Simulation summary

- a-Ga-Zn-O (cation ratio Ga:Zn = 5:1), Ga atom (bonded to 5 O; 3.60 Å from the defect) at interstitial H (charge -1; as H on metal; nearest metals Ga at 1.6 Å, Ga at 2.4 Å, Ga at 2.9 Å, Ga at 3.0 Å and Zn at 3.1 Å): HSE06 on r2SCAN geometries (remark: such values missed their lab check; a learned potential made the glass; usually not the lowest form at this charge) NQCC C_Q for Ga-71 13.8 MHz
- cubic NiSi2 [Fm-3m], off-center C on the Ni site: DFT (r2SCAN) (remark: the real crystal may never be dilute in its defects) defect relaxation volume (192-site supercell) 0.6 Å³, shortest defect–Si distance 1.82 Å, off-center displacement of the C defect atom 1.04 Å, Bader charge on the C point-defect atom -2.66 e
- electron-attachment-induced OH loss from gas-phase InO(OH) giving InO⁻: CCSD(T)//ωB97X-D3(BJ) (remark: not checked against measurements) 0 K thermochemical threshold energy 0.73 eV
- one extra Mg atom in amorphous SiC:H containing 42% H, charge +1, mean over cells' lowest sites: DFT (r2SCAN) (remark: this method missed its lab check; the glass is a bond-switching model; charge or spin leaves the guest in some cells) nearest-neighbor distance of Mg 2.10 Å